{"compound": "La₂YSi₂", "space_group": "P4/mbm", "method": "r2SCAN", "interband ε2 (0.5 eV)": 24, "interband ε2 (0.75 eV)": 26, "interband ε2 (1 eV)": 25, "interband ε2 (1.25 eV)": 25, "interband ε2 (1.5 eV)": 25, "interband ε2 (2 eV)": 20}
{"compound": "Sr₂CaAgN", "space_group": "P4/mmm", "method": "r²SCAN+rVV10", "interband ε2 (0.5 eV)": 33, "interband ε2 (0.75 eV)": 9.0, "interband ε2 (1 eV)": 4.6, "interband ε2 (1.25 eV)": 3.0, "interband ε2 (1.5 eV)": 2.5, "interband ε2 (2 eV)": 3.8}
{"compound": "ErNi₂B₂C", "space_group": "I4/mmm", "method": "r2SCAN", "interband ε2 (3 eV)": 13, "interband ε2 (5 eV)": 5.5}
{"compound": "body-centered cubic Sn", "method": "r2SCAN", "interband ε2 (3 eV)": 5.2, "interband ε2 (5 eV)": 2.5}
{"compound": "Ca3Sn", "space_group": "P63/m", "method": "r2SCAN", "interband ε2 (0.5 eV)": 14, "interband ε2 (0.75 eV)": 13, "interband ε2 (1 eV)": 10, "interband ε2 (1.25 eV)": 13, "interband ε2 (1.5 eV)": 19, "interband ε2 (2 eV)": 19}
{"compound": "CaLaRhPd", "space_group": "Amm2", "method": "r2SCAN", "interband ε2 (3 eV)": 12, "interband ε2 (5 eV)": 6.0}
{"compound": "Au₃AlSn₂", "space_group": "Pm", "method": "r2SCAN", "interband ε2 (3 eV)": 9.5, "interband ε2 (5 eV)": 4.0}
{"compound": "PtHg4", "space_group": "Im-3m", "method": "r2SCAN", "interband ε2 (0.5 eV)": 5.0, "interband ε2 (0.75 eV)": 16, "interband ε2 (1 eV)": 28, "interband ε2 (1.25 eV)": 35, "interband ε2 (1.5 eV)": 37, "interband ε2 (2 eV)": 23}
{"compound": "Ni2IrZn", "space_group": "Cmmm", "method": "r2SCAN", "interband ε2 (3 eV)": 13, "interband ε2 (5 eV)": 7.4}
{"compound": "Ba₂RhSbO₆", "space_group": "Fm3̄m", "method": "r2SCAN", "interband ε2 (0.5 eV)": 0.06, "interband ε2 (0.75 eV)": 0.08, "interband ε2 (1 eV)": 0.75, "interband ε2 (1.25 eV)": 0.84, "interband ε2 (1.5 eV)": 0.49, "interband ε2 (2 eV)": 0.31}
{"compound": "MgHf₃In₄", "space_group": "Pmna", "method": "r2SCAN", "interband ε2 (0.5 eV)": 61, "interband ε2 (0.75 eV)": 49, "interband ε2 (1 eV)": 43, "interband ε2 (1.25 eV)": 35, "interband ε2 (1.5 eV)": 29, "interband ε2 (2 eV)": 24}
{"compound": "YMo₂Ga₂", "space_group": "I4/mmm", "method": "r2SCAN", "interband ε2 (0.5 eV)": 18, "interband ε2 (0.75 eV)": 15, "interband ε2 (1 eV)": 22, "interband ε2 (1.25 eV)": 30, "interband ε2 (1.5 eV)": 31, "interband ε2 (2 eV)": 27}
{"compound": "LiHoGe", "space_group": "P-62m", "method": "r2SCAN", "interband ε2 (3 eV)": 16, "interband ε2 (5 eV)": 6.5}
{"compound": "Mg4IrPdGe2", "space_group": "P-6m2", "method": "r2SCAN", "interband ε2 (0.5 eV)": 21, "interband ε2 (0.75 eV)": 20, "interband ε2 (1 eV)": 17, "interband ε2 (1.25 eV)": 14, "interband ε2 (1.5 eV)": 13, "interband ε2 (2 eV)": 20}
{"compound": "La2PdCu6Al3", "space_group": "P2/m", "method": "r2SCAN", "interband ε2 (3 eV)": 11, "interband ε2 (5 eV)": 8.0}
{"compound": "SrPtCu", "space_group": "Imma", "method": "r2SCAN", "interband ε2 (3 eV)": 10, "interband ε2 (5 eV)": 5.2}